First-principles data

I4/mmm La2O2Te(101) on Fm-3m HfO2(111), fit 2
functional: r2SCAN+rVV10
work of separation: 0.779 J/m²
shortest distance across: 1.93 Å
interface dipole: -1.28 eV

orthorhombic Ta5B6 (010)/enargite-type Cu3PSe4 (110)
functional: r2SCAN+rVV10
shortest distance across: 1.99 Å

monolayer ZrSe2 stacked on monolayer MoSe2
functional: HSE06 with r2SCAN's spin-orbit shift
calculated lower sheet's gap: 1.79 eV
calculated upper sheet's gap: 1.08 eV

cubic spinel ZnAl2S4 (100)/zinc-blende BN (100), fit 2
functional: r2SCAN+rVV10
work of separation: 1.16 J/m²
shortest distance across: 1.86 Å
interface dipole: 0.753 eV

hexagonal CuScO2 (11-20)/cubic Si (100), fit 3
functional: r2SCAN+rVV10
work of separation: 1.88 J/m²
shortest distance across: 1.69 Å
interface dipole: -2.05 eV

tetragonal Hf3Te2 (001)/trigonal HfS2 (0001)
functional: r2SCAN+rVV10
shortest distance across: 3.45 Å
interface dipole: -1.09 eV

monolayer YOI stacked on monolayer SiH
functional: HSE06 with r2SCAN's spin-orbit shift
calculated lower sheet's gap: 2.91 eV
calculated upper sheet's gap: 4.44 eV

Fm-3m GeTe(100) on P63/mmc MoTe2(0001)
functional: r2SCAN+rVV10
work of separation: 0.377 J/m²
shortest distance across: 3.79 Å
interface dipole: -0.0125 eV

face-centered cubic Al (100)/tetragonal Pr2O2Te (103), fit 2
functional: r2SCAN+rVV10
remark: this method failed a lab check: work of separation
work of separation: 0.987 J/m²

tetragonal WB (001)/B1 NdSb (100)
functional: r2SCAN+rVV10
work of separation: 2.09 J/m²
shortest distance across: 2.68 Å
contact potential: 0.697 eV

cubic CsAu (110)/cubic RbAu (110) interface
functional: r2SCAN+rVV10 with HSE06 band edges
valence offset (film less substrate): -0.623 eV
conduction offset (film less substrate): 0.267 eV

P63/mmc Er(10-10) on Fd-3m ZnAl2O4(100)
functional: r2SCAN+rVV10
remark: this method failed a lab check: work of separation
work of separation: 3.95 J/m²

P63/mmc Cr2AlC(10-10) on I4/m Ti5Se4(110)
functional: r2SCAN+rVV10
work of separation: 0.968 J/m²
shortest distance across: 2.34 Å
contact potential: 0.822 eV

orthorhombic CuTe (001)/NaCl-type NaI (100)
functional: r2SCAN+rVV10
remark: this method failed a lab check: work of separation
work of separation: 0.213 J/m²

MgBe2Te3 (Cc)
functional: DFT (r2SCAN)
volume: 26.0 Å³ per atom

β-Al0.5Ga1.5O3/β-AlIn0.5Ga0.5O3 on β-Ga2O3(−201)
functional: a dielectric-dependent hybrid + SOC
electron barrier from the first layer into the second: -0.0440 eV
calculated first layer's gap: 5.41 eV
calculated second layer's gap: 5.13 eV

La2Rh (R-3m)
functional: DFT (r2SCAN)
formation energy: -0.60 eV per atom

GaAs/GaP1−xSbx (x = 0.3125) heterojunction on GaAs(001)
functional: HSE06 + SOC
hole barrier from the first layer into the second: -0.169 eV
calculated first layer's gap: 1.30 eV

P21/c Ba3P14(011) on P63/mmc MoSe2(0001)
functional: r2SCAN+rVV10
work of separation: 0.154 J/m²
shortest distance across: 2.95 Å
interface dipole: -0.317 eV

rhombohedral Al2O3 (01-12)/cubic KCl (100) interface
functional: r2SCAN+rVV10 with HSE06 band edges
valence offset (film less substrate): 0.455 eV
conduction offset (film less substrate): 2.06 eV

KxAg1−xSbO3 (x = 0.5)/KTaO3 heterojunction on K0.5Ag0.5SbO3(001)
functional: a dielectric-dependent hybrid + SOC
hole barrier from the first layer into the second: 0.636 eV
calculated first layer's gap: 1.13 eV
calculated second layer's gap: 3.83 eV

body-centered cubic Li (100)/tetragonal Ni2B (110)
functional: r2SCAN+rVV10
work of separation: 2.67 J/m²
shortest distance across: 2.17 Å
contact potential: -1.71 eV

B1 NdSb (100)/tetragonal TiAlN2 (001) [rock salt (100)]
functional: r2SCAN+rVV10
work of separation: 1.32 J/m²
shortest distance across: 2.74 Å
contact potential: 2.33 eV

tetragonal ZrSiSe (001) on a tetragonal Cu2CdSiTe4 (110) substrate
functional: r2SCAN+rVV10 with HSE06 band edges
remark: this method failed a lab check: a barrier's change between two metals on one substrate
electron barrier: 0.795 eV
hole barrier: 0.345 eV